Simulation summary

## Ag₄(SO₄)Te in P2₁3
r2SCAN results
average Bader volume of Ag: 19.0 Å³
average Bader volume of Te: 29.8 Å³
average Bader volume of S: 3.6 Å³
average Bader volume of O: 14.4 Å³

## Y₄MgRuZn₂ in R-3m
r2SCAN results
unscreened Drude ħω_p: 3.36 eV
lowest of the three principal unscreened plasma energies: 2.60 eV
lowest plasmon energy ħω_pl: 12.23 eV
solar absorptance α_s (opaque): 44 %
luminous transmittance of a 10 nm thick film: 27 %
width of the photon-energy range with hyperbolic dispersion: 0.00 eV